formula, system, theory, remark, result
Ti-doped tetragonal ZrO2 (P42/nmc) with 18.8% of the cation sites substituted, "fully relaxed, single Zr26Ti6O64 SQS", HSE06, "not checked against measurements; the tetragonal cell is distorted, and is tetragonal only on average", calculated band gap (counting any defect levels) 4.92 eV
TiO2 anatase, "epitaxial (112) film, +2% in-plane biaxial strain, C2/c symmetry", HSE06 on r2SCAN+rVV10 geometries, not checked against measurements, calculated band gap 3.65 eV
PrScO3 ilmenite, "SG R-3, σ_ij = 0", HSE06 on r2SCAN+rVV10 geometries, not checked against measurements; the ilmenite-type cell's phonons weren't tested; 4f levels left out, calculated band gap 5.45 eV
"antipolar Hf0.5Zr0.5O2 (orthorhombic, Pbca, No. 61) with cation-site occupancies of 12.5% Y and 6.25% Ti and a compensating O-site vacancy fraction of 3.12%", "fully relaxed, single Hf13Zr13Y4Ti2O62 SQS", LDA, not checked against measurements, calculated band gap (counting any defect levels) 2.79 eV
polar orthorhombic (Pca21) Hf0.5Zr0.5O2 with Ti on 6.25% of the cation sites, "in-plane cell vectors of the polar phase's (001) plane scaled by -2% biaxial strain, own orientation of lowest energy, one special quasi-random Hf15Zr15Ti2O64 cell", HSE06 on r2SCAN+rVV10 geometries, not checked against measurements, calculated band gap (counting any defect levels) 4.70 eV
non-polar orthorhombic (Pbcn) HfO2 with Mo on 12.5% of the cation sites and compensating vacancies on 6.25% of the cation sites, "stress-free, one quasi-random Hf26Mo4O64 cell", PBEsol, not checked against measurements, calculated band gap (counting any defect levels) 2.45 eV
180° (11-20) wall in R3c-structured LiNbO3, "Y-oriented 180° wall, strained biaxially by +1% normal to the polar axis", r2SCAN+rVV10, not checked against measurements, "calculated band gap (of a single domain, on the supercell's k-mesh) 4.01 eV; calculated band gap (with the walls, on the supercell's k-mesh) 3.53 eV; valence band edge relative to a single domain's 0.07 eV; conduction band edge relative to a single domain's -0.41 eV"
"antipolar orthorhombic (Pbca) HfO2 doped with 12.5 cat.% Dy, charge-compensated by oxygen vacancies on 3.12% of the O sites", "fully relaxed, single Hf28Dy4O62 SQS", HSE06 on r2SCAN+rVV10 geometries, not checked against measurements; 4f levels left out, calculated band gap (counting any defect levels) 5.44 eV
polar orthorhombic (Pca21) ZrO2 with Ga on 3.12% of the cation sites and Ta on 3.12% of the cation sites, "stress-free, one quasi-random Zr30GaTaO64 cell, uniform polarization reversal through the tetragonal structure", HSE06 on r2SCAN+rVV10 geometries, -, calculated band gap (at the transition state) 5.47 eV
α-PbO2-type polymorph of TiO2 with 1 substitutional Be (Ti site) and 1 O vacancy per 12 TiO2 units, "most favorable arrangement found, P1 symmetry, no external stress", HSE06 on r2SCAN+rVV10 geometries, not checked against measurements; the α-PbO2-type cell's phonons weren't tested, calculated band gap 4.30 eV
"(Ca, Si)-codoped AlN in the rocksalt structure (4.17% and 4.17% of cation sites, respectively)", "fully relaxed, single Al44Ca2Si2N48 SQS", HSE06 on r2SCAN+rVV10 geometries, this method missed its lab check, calculated band gap (counting any defect levels) 5.13 eV
anatase TiO2 with 2 Zn for Ti and 2 O vacancies in 8 formula units, "lowest arrangement found, stress-free, space group P21", DD-PBE0 on r2SCAN+rVV10 geometries, not checked against measurements; the anatase cell is probably only metastable; the anatase cell is partly reconstructed, calculated band gap 4.68 eV
"tetragonal (P42/nmc) ZrO2 with Y on 12.5% of the cation sites and compensating vacancies on 3.12% of the O sites, with the dopants clustered on neighbouring sites", "no external stress, supercell composition Zr28Y4O62", HSE06 on r2SCAN+rVV10 geometries, not checked against measurements, calculated band gap (counting any defect levels) 5.29 eV
layered hexagonal (held flat) Al0.67Sc0.33N with La on 2.08% of the cation sites, "stress-free, one quasi-random Al31Sc16LaN48 cell", HSE06 on r2SCAN+rVV10 geometries, this method missed its lab check, calculated band gap (counting any defect levels) 2.50 eV
"antipolar orthorhombic (Pbca) ZrO2 doped with 3.12 cat.% Mg, charge-compensated by oxygen vacancies on 1.56% of the O sites", "in-plane cell vectors of the polar phase's (111) plane scaled by 0% biaxial strain, own orientation of lowest energy, one special quasi-random Zr31MgO63 cell", HSE06 on r2SCAN+rVV10 geometries, not checked against measurements, calculated band gap (counting any defect levels) 5.20 eV
wz-GaN with a cation-site Sc concentration of 41.7%, "(0001) film, -3% biaxial strain, one Ga28Sc20N48 SQS", LDA, the same calculation in HSE06 missed its lab check, calculated band gap (counting any defect levels) 2.95 eV